Simulation summary

We ran PBEsol on Mo diffusion along the coincidence interface of Ru(0001) with O-terminated α-quartz SiO2(0001) (matched at 13:4 surface cells, rotated by 13.9°, SiO2 strained by -0.9% and -0.9%) (remark: the same calculation in r2SCAN missed its lab check; an idealized interface; metastable, as the host can rebuild around the defect) and found that its E(Mo interstitial or interstitialcy) − E(most stable Mo state there) is 0.86 eV.